Calculated properties

crystal & method & remark & reaction energy (each species adsorbed separately) [eV] \\
\hline
reaction CpH* → (Cp)* + H* on Ni-terminated δ-Ni2Si(100) (axes b < a < c) & rev-vdW-DF2 & not checked against measurements & 0.37 \\